Computed values

PBEsol+DMFT gives Co2Pt2Ni3 in R3m a calculated band gap of 0.00 eV.

rev-vdW-DF2 predicts that HfSnSe2Te2 in Pm (-2% biaxial strain in the (001) plane) has a volume of 28.6 Å³ per atom.

LDA+U gives ZnNiO2 in Pmmm (remark: doubtful) a hole mass (harmonic mean over directions) of 0.885 m_e.

DFT-LDA gives hexagonal delafossite YCuO2 a calculated smallest direct gap of 2.602 eV.

DFT-LDA gives C20H14F4O4 in P-1 (at 2 GPa) a calculated band gap of 2.27 eV.

DFT (PBEsol) gives MnAu3Al in P21/m a density of states within about 0.2 eV of the Fermi level of 0.288 states/eV per atom, a spin polarisation near the Fermi level of -4.51 % and a largest spin moment on one atom of 3.824 μB.

DFT (r2SCAN) gives KTlCdSnSe4 in I222 a mean electron mass of 0.49 electron masses.

DFT (PBEsol) gives Cu2Ge in Pnma an energy of formation of 0.04 eV per atom.

DFT (r2SCAN) predicts that PdCoIn4 in P4/mmm has a density of 8.416 g/cm³, a mean distance to the nearest neighbour of 2.687 Å, a lattice constant a of 4.414 Å, a lattice constant c of 6.325 Å and a mean distance from the Co site to its 8 nearest neighbours of 2.672 Å.

hybrid DFT (HSE06) gives TiMoHfO9 in P4mm (on the lattice of TiMoIrO9) (remark: doubtful: it relaxed to a cell whose proportions differ from the given one's by over 8%) a calculated band gap of 0.00 eV.

In the lab, unstrained Fe0.5Co0.5 (alloy) shows an ordered moment of 2.9 μB (for Fe, neutron diffraction). DFT (PBEsol) predicts that CoFe in Pnma (on the lattice of CoRh) has a density of states within about 0.2 eV of the Fermi level of 1.080 states/eV per atom, a spin polarisation near the Fermi level of -67.13 % and a largest spin moment on one atom of 2.716 μB.

hybrid DFT (HSE06) gives W2Ru in P-3m1 a density of states within about 0.2 eV of the Fermi level of 0.779 states/eV per atom.

DFT (PBEsol) gives NaCdCl3 in R-3 a static permittivity of 7.3.

SevenNet-0 (machine-learned potential) predicts that PdInSn in R3m has a lowest optical phonon at the zone centre (negative if imaginary) of 69.06 cm⁻¹.

DFT (PBEsol) gives SrCrO2 in P4/mmm (+1% biaxial strain in the (100) plane) a largest spin moment on one atom of 2.824 μB, an energy relative to the unstrained cell of 1.852 meV/atom and a mean in-plane stress, positive in tension of 2.477 GPa.

DFT (r2SCAN) gives MgBeCd4Se6 in P3m1 a hole mass (harmonic mean over directions) of 0.356 m_e.